Computed values

Pt3Pd5 [R-3m], Au substituting for Pd (site 3 of 3), 1 in 20 by MACE-MPA-0 (machine-learned potential) => substitution energy 0.04 eV
RuCoP2 [P2_1/m, #11], neutral point defect P_Ru, 32-atom cell, from the pure elements by r2SCAN => defect formation energy 2.95 eV
zinc orthovanadate [Cmce, #64], point defect Co_V, 1 in 4 by r²SCAN+rVV10 => total spin magnetic moment of the cell 4 μB, largest single-site spin moment (m_max) 2.465 μB
YScCSe [R3m], (11-20) surface, 3.6 Å film by HISS => computed smallest direct gap 2.153 eV
Sn4GeS4Se [Cm, #8], point defect In_Sn (site 1 of 4), 1 in 12 by rMS-RPBEl (remark: doubtful: the moment doesn't fit the electron count, so bands are partly filled on this k-mesh) => total spin magnetic moment of the cell 0.756 μB, largest single-site spin moment (m_max) 0.141 μB
SnAl2Zn3Zr2 [F222, #22] by r2SCAN => E_f -0.42 eV/atom
CoTa4Si(101) surface [P4/mcc, #124], 7.7 Å film by HSE06 (remark: doubtful: it includes the strain energy of another functional's geometry) => specific surface energy 2.97 J/m^2
wolframite indium tantalate by evGW0@PBEsol => computed largest spacing between adjacent energy levels near the Fermi level 5.519 eV, computed occupied-unoccupied gap 5.519 eV
nickel germanate [I4_1/amd, #141], point defect In_Ge, 1 in 4 by HSE06 => computed largest spacing between adjacent energy levels near the Fermi level 2.322 eV, computed occupied-unoccupied gap 0.000 eV, total spin magnetic moment of the cell 15 μB, largest single-site spin moment (m_max) 1.704 μB
SnHgSe [Cmme, #67], neutral point defect Va_Sn, 24-atom cell, from the pure elements by r²SCAN+rVV10 => defect formation energy 0.84 eV
Pb4MgS5 [Immm, #71], neutral point defect Va_S (site 3 of 3), 30-atom cell by LDA => computed largest spacing between adjacent energy levels near the Fermi level 0.610 eV, computed occupied-unoccupied gap 0.610 eV
Sc6GeS5 [C2/m], (010) surface, 5.5 Å film by HSE06 (remark: doubtful: it includes the strain energy of another functional's geometry) => specific surface energy 1.05 J/m^2
Ni4YbB [P6/mmm, #191] by r2SCAN => density of states N(E) averaged over approximately EF ± 0.4 eV 0.785 states/eV per atom
Mo3VS6Se2 [P-6m2] by LDA => density of states N(E) averaged over approximately EF ± 0.4 eV 0.191 states/eV per atom, spin polarization near EF -3.20 %, largest single-site spin moment (m_max) 0.624 μB
YRu2CP [Cmcm], (100) surface, 3.7 Å film by HSE03 (remark: doubtful: it includes the strain energy of another functional's geometry) => specific surface energy 1.94 J/m^2
CaAsSe3 [P1], Sr substituting for Ca (next to 7 Se), 25% Sr by RS-DDH => computed largest spacing between adjacent energy levels near the Fermi level 1.931 eV, computed occupied-unoccupied gap 1.931 eV